Si-substituted Σ5 (310)[001] STGB (Ni site) of CsCl-type NiAl, boundary loaded with 1.29 solute atoms per nm² by PBEsol (remark: not checked against measurements) -> ΔE_seg, most stable site, referenced to the like site in bulk NiAl (negative for binding) -1.48 eV